SbSc4Te3 [P6_3/mmc] was studied in r2SCAN+rVV10, where its formation energy from the elements equals -1.33 eV/atom.

Within DFT-r2SCAN, Li2TmPd2 [I4/mmm] is found to have a formation energy from the elements of -0.62 eV/atom.

Within DFT-r2SCAN, MgCu6Al6 [Immm] is found to have a formation energy from the elements of -0.22 eV/atom.

Within r2SCAN+rVV10, Ga2S2Te [I4_1md] is found to have a formation energy from the elements of -0.69 eV/atom.

Within DFT-PBEsol, Bi2CaLa2 [P4/mbm] is found to have a formation energy from the elements of -0.92 eV/atom.

AlO6Y3 [R-3] was studied in DFT-HSE06, where its formation energy from the elements equals -3.54 eV/atom.

Al3Hf2Ta2 [P6/mmm] was studied in DFT-r2SCAN, where its formation energy from the elements equals -0.41 eV/atom.

Ca3TeO6 [R-3] was studied in r2SCAN+rVV10, where its formation energy from the elements equals -2.68 eV/atom.

Within DFT-r2SCAN, Cu2CdSnTe2S2 [Fmm2] is found to have a formation energy from the elements of -0.35 eV/atom.

BiI10O30Rb4Y [C2] was studied in r2SCANh, where its formation energy from the elements equals -0.85 eV/atom.

Hf8Ti24N32Se [R3m] (no spin) was studied in DFT-r2SCAN, where its formation energy from the elements equals -1.76 eV/atom.

As24Co23PtRh24 [Pm] was studied in DFT-r2SCAN, where its formation energy from the elements equals -0.25 eV/atom.

LaMgGa3 [I-4m2] was studied in DFT-r2SCAN, where its formation energy from the elements equals -0.56 eV/atom.

Within DFT-r2SCAN, CSnTi3 [Pm-3m] (NM calculation) is found to have a formation energy from the elements of -0.64 eV/atom.

Within DFT-r2SCAN, Al3CNb5 [P6_3/mcm] is found to have a formation energy from the elements of -0.44 eV/atom.

Within r2SCAN+rVV10, Ga3Ru4Ta [I4/mmm] is found to have a formation energy from the elements of -0.52 eV/atom.

Hf7ZrO16 [P-1] was studied in r2SCAN+rVV10, where its formation energy from the elements equals -3.86 eV/atom.

B18N18PZr36 [Pm] (NM calculation) was studied in DFT-r2SCAN, where its formation energy from the elements equals -1.34 eV/atom.

Within r2SCAN+rVV10, Sb2Sc3Te [Immm] is found to have a formation energy from the elements of -1.23 eV/atom.

Within DFT-r2SCAN, V12IrGe3 [Pmmm] is found to have a formation energy from the elements of -0.42 eV/atom.

Within r2SCAN+U, AlCa3FeHf2O12Si [I-42d] is found to have a formation energy from the elements of -3.37 eV/atom.

Within r2SCAN+rVV10, Se3Sn2 [P-3m1] is found to have a formation energy from the elements of -0.43 eV/atom.

Within optB86b-vdW, InAsTe3 [R3m] is found to have a formation energy from the elements of -0.12 eV/atom.

Cs2I8Sn3 [C2/m] was studied in DFT-HSE06, where its formation energy from the elements equals -0.89 eV/atom.